DFT results

Zr₂RuPtBi₂ [I-42d, no. 122] by DFT (r2SCAN) -> n-type DOS effective mass 0.24 m_0, effective density of states in the conduction band at 300 K 2.9e+18 cm^-3, ΔE to next CB 0.42 eV, effective mass of holes 0.72 m_0, hole DOS mass m_dh 1.8 m_0, VB effective density of states at 300 K 6e+19 cm^-3
Sr2NF [R3m] by r2SCAN shifted to the HSE06 gap -> zero-frequency electronic refractive index 2.08, high-frequency dielectric constant 4.34, 589 nm refractive index 2.23, long-wavelength Δn 0.059, birefringence at a wavelength of 589 nm 0.108, absorption threshold for vertical transitions at α = 1 μm⁻¹ 2.59 eV
Ni₃Fe₄(PO₄)₆ [P-1, no. 2] by r2SCAN+U -> Néel transition temperature 52 K, mean-field ordering temperature 79 K, θ_CW -91 K, magnon energy bandwidth 11 meV, maximum spin-wave velocity 4.1 km s⁻¹, spin-wave velocity along the slowest direction 2.1 km s⁻¹
CaIn₂Si₂O₈ [P2₁/c, no. 14] by DFT (r2SCAN) -> formation energy from the elements -2.6 eV atom⁻¹